Calculated properties

gaseous P(OMe), name: methoxophosphorus | ωB97X-D3(BJ) | vibrational zero-point energy 1.147 eV | ω_min (harmonic) 111 1/cm | harmonic wavenumber of the highest-frequency mode 3165 1/cm
bare Mo(110), C atom (bonded to H and 2 C, and to Mo of the surface) of intact adsorbed CoCp2, coverage 0.89 per nm² | r2SCAN ΔSCF on r2SCAN+rVV10 geometries (remark: not checked against measurements; partly dissociated, with a bond stretched by over 18%) | C 1s BE shift from C with 4 bonded H neighbors in CH4 vapor (WF of the adsorbate-free surface added) -2.49 eV | initial-state C 1s CLS vs C bonded to 4 H in CH4(g), after adding Φ of the adsorbate-free surface 1.80 eV | relaxation contribution to the C 1s chemical shift relative to C bonded to 4 H in the free CH4 molecule, after addition of the adsorbate-free substrate's work function -4.29 eV
gas-phase dissociative ionization e⁻ + YH(OEt)2 → Y(OEt)2 + H⁺ + 2 e⁻ | ωB97M-V//ωB97X-D3(BJ) (remark: not checked against measurements) | thermodynamic threshold (T = 0 K) 16.48 eV
P21/c ZrO2 with 6.25% of the cations replaced by Al and 3.12% by W, relaxed lattice parameters and positions (zero stress), one Zr29Al2WO64 SQS, no configurational averaging | r2SCAN+rVV10 | εr^S (static, mean) 20.0 | lowest principal clamped static permittivity ε^S 16.3 | intermediate principal static dielectric constant at constant strain 20.8 | highest principal static relative permittivity at constant strain 22.8
α-cristobalite SiO2(101) with 4.9 single silanols per nm², C atom (in C4H12NSi; bonded to 3 H and C; one of 3 alike) of the adsorbed product of the step O-H* + SiH2(NHtBu)2 → O-SiH2(NHtBu)* + tBuNH2, coverage 0.61 per nm² | r2SCAN on r2SCAN+rVV10 geometries (remark: the product may have lower forms) | ground-state Bader charge of C 0.02 e | final-state Bader charge of C, including the core-hole charge -1.10 e | screening electrons gained by the adsorbate with the core hole (Bader count, which overstates charge transfer) 0.07 | initial-state ΔBE(C 1s) range across like atoms (max − min) 0.22 eV
the aqueous cleavage of the Sc-O bond of Sc(OH)2(H2O)-OSc(OH)2(H2O) (a cluster model of Sc2O3) by H2O2 (keeping its O-O bond), 3 further explicit waters, etchant at 1 mol/L, a path on which the metal first binds the new group | B3LYP-D4/C-PCM (remark: this method missed its lab check; the metal has fewer neighbors than in many solids, so may react far more easily than its film; the metal may hold too few waters; ωB97M-V's barriers on metals are below measured ones; forms with a further bridge, which can be much lower, were left out) | increase in Gibbs energy at 25 °C across the pair of points setting the barrier in ωB97M-V 42.2 kJ/mol
amorphous In-Ga-Zn oxide (In:Ga:Zn = 2:2:1), O atom (bonded to 2 Ga and 1 Zn; 3.84 Å from the defect) at interstitial H (charge +1; as a hydroxyl; nearest metals Ga at 2.4 Å, In at 2.6 Å, In at 2.7 Å, In at 3.0 Å and Ga at 3.3 Å) | DFT-r2SCAN (remark: such values missed their lab check; a learned potential made the glass; includes a lasting rearrangement of the glass) | ¹⁷O quadrupolar coupling constant C_Q 5.47 MHz | asymmetry parameter of the nuclear quadrupole interaction 0.71
prereaction complex for the ligand exchange RuCl2(CO)3(g) + Si2H6(g) → RuHCl(CO)3(g) + SiH3SiH2Cl(g), total electron spin 0 | r2SCAN-D4//ωB97X-D3(BJ) (remark: not checked against measurements) | enthalpy change from the free reactants at 298 K -57.8 kJ/mol